| Crystal | Symmetry | Case | Method | Outward shift δz of outer Na atoms with respect to mid-slab [angstrom] |
|---|---|---|---|---|
| NaAgF4 | I4/mcm | (001) surface, ending in half a plane of Na over 2 F | DFT (r2SCAN) | -0.45 |